Computed values

P substituting for Se (site 3 of 3) in Sb4Se3 (space group #12) (1 in every 18 substituted) was studied in rev-vdW-DF2, where its density of states within about 0.4 eV of the Fermi level equals 0.174 states/eV per atom.